{"compound": "ZnPt5Mg2B2", "space_group": "P4/mbm", "method": "DFT (r2SCAN)", "optical reflectivity R at 450 nm [%]": 53, "optical reflectivity R at 550 nm [%]": 54, "optical reflectivity R at 633 nm [%]": 55, "optical reflectivity R at 650 nm [%]": 56}
{"compound": "Y6C2NTe3", "space_group": "C2/m", "method": "DFT (r2SCAN)", "Y-4d N(E_F) per eV per Y atom": 0.45, "C-2p N(E_F) per eV per C atom": 0.047, "N-2p N(E_F) per eV per N atom": 0.031, "Te-5s N(E_F) per eV per Te atom": 0.001, "Te-5p N(E_F) per eV per Te atom": 0.059}
{"compound": "ZrPd2O6", "space_group": "P-31m", "method": "DFT (r2SCAN)", "cell volume per atom [Å³/atom]": 11.3}
{"compound": "VCs2F6", "space_group": "Immm", "method": "r²SCAN+U", "V quadrupolar coupling constant C_Q (absolute value) [MHz]": 14.1, "highest V NQR frequency [MHz]": 3.01}